Simulation summary

formula	space group	functional	result
ErZnSn$_{2}$	P4/nmm	DFT-r2SCAN	density of states at the Fermi level with spin-orbit coupling 0.39 per eV per atom
Yb2SnTaO6	C2/m	DFT-r2SCAN	formation energy -2.81 eV per atom
La$_{2}$Pt$_{4}$GaSn$_{3}$	P-4m2	DFT-r2SCAN	mean Bader charge on lanthanum atoms 1.66 e; mean Bader charge on platinum atoms -1.31 e; mean Bader charge on gallium atoms 0.39 e; mean Bader charge on tin atoms 0.51 e
Ba$_{2}$GdMoO$_{6}$	C2/m	r²SCAN+U	electric field gradient V$_{zz}$ at Ba 3.86 ×10²¹ V/m²; asymmetry parameter of the electric field gradient at Ba 0.28; magnitude of C$_{Q}$(Ba) 22.0 MHz; position of the highest-frequency peak in the barium NQR spectrum 11.2 MHz; electric field gradient V$_{zz}$ at Gd 6.59 ×10²¹ V/m²; asymmetry parameter of the electric field gradient at Gd 0.10